Q: What does GGA-PBEsol give for Ni₄Pd₂PtFe in Pmm2 (+1% equibiaxial strain in (010), other strain components zero)?
A: The magnetic moment is 0.80 μB/atom.

Q: What does GGA-PBEsol give for FeCo7 in P4/mmm?
A: The magnetic moment is 1.75 μB/atom.

Task: estimate the r²SCAN result for BiSnMn in Fmmm.
Answer: magnetic moment 1.15 μB/atom

Task: estimate the GGA-PBEsol result for MoHfN₂F₂ in P4̄m2.
Answer: magnetic moment 0.32 μB/atom

Q: What does GGA-PBE give for HfMn6Ge6 in P6/mmm?
A: The magnetic moment is 0.93 μB/atom.

Task: estimate the PBE+U result for MnHgBa₃O₆ in R3̄c.
Answer: magnetic moment 0.00 μB/atom

Task: estimate the r²SCAN result for CaFeO2 in P4/mmm.
Answer: magnetic moment 0.89 μB/atom

Task: estimate the GGA-PBEsol result for AgInV2O6 in P4/mmm (remark: doubtful).
Answer: magnetic moment 0.07 μB/atom

Q: What does GGA-PBE give for nickel gallate in R3m (+1.5% strain applied along the [0001] axis)?
A: The magnetic moment is 0.00 μB/atom.

Q: What does PW91 give for Pb₃CuO₄ in Fmm2?
A: The magnetic moment is 0.00 μB/atom.

Task: estimate the GGA-PBE result for CrNbHfN₃ in P3m1 (-1% strain applied along the [0001] axis).
Answer: magnetic moment 0.37 μB/atom

Q: What does PBE+U give for MnRuSr₄O₈ in Cmmm?
A: The magnetic moment is 0.07 μB/atom.

Task: estimate the revPBE result for a 2D sheet of chromium(III) oxychloride (+0.8% in-plane biaxial strain).
Answer: magnetic moment 1.00 μB/atom

Task: estimate the GGA-PBEsol result for SnTi₂MnO₆ in R3 (+2% equibiaxial strain in (0001), other strain components zero).
Answer: magnetic moment 0.50 μB/atom

Q: What does GGA-PBEsol give for manganese disulfide in Pa3̄?
A: The magnetic moment is 0.33 μB/atom.

Task: estimate the GGA-PBEsol result for dimanganese phosphide in P6̄2m.
Answer: magnetic moment 1.18 μB/atom